| Formula | Method | Remark | Result |
|---|---|---|---|
| HCO adsorbed on Ru(0001) | rev-vdW-DF2 | some starts fell apart, so it may be short-lived | net Bader charge on the adsorbate -0.59 e; work function change on adsorption (one adsorbate per 1.02 nm²) -0.16 eV; highest harmonic wavenumber of the adsorbate 2925 cm-1 |
| CH2CHCC adsorbate on Mo(111) | rev-vdW-DF2 | - | net Bader charge on the adsorbate -1.86 e; work function change on adsorption (one adsorbate per 1.2 nm²) -0.12 eV; highest harmonic wavenumber of the adsorbate 3039 cm-1 |